Calculated properties

formula & symmetry & system & theory & electron affinity (EA) [eV] \\
\hline
LaAsO3 & P2_1/m & (001) surface plane, 6.1 Å slab & BLYP & 1.53 \\
Nowotny–Juza CdLiAs & - & (110) surface plane, 6.7 Å slab & DFT (PBEsol) & 3.82 \\